## Al on Si's site near the interface of SiO2 on the polar faces of Al0.25Ga0.75N, 1.7 Å into the amorphous SiO2 from interface 1, the metal face, (0001), of Al0.25Ga0.75N against SiO2, at a site bonded to 4 O
HISS results
remark: one site in one model; the same calculation in HSE06 missed its lab check
transition level above valence band of Al0.25Ga0.75N (0/-1): 1.27 eV

## an N dangling bond (backed by two Al and one Ga) with Se in place of the N near the interface of Si3N4 on the polar faces of Al0.25Ga0.75N, 1.0 Å into the Al0.25Ga0.75N from interface 2, the N face, (000-1), of Al0.25Ga0.75N against Si3N4
HSE results
remark: one site in one model; a metastable level; the carrier is trapped on other atoms nearby; its depth differs with its charge; this method missed its lab check
transition level above valence band of Al0.25Ga0.75N (+1/0): 1.10 eV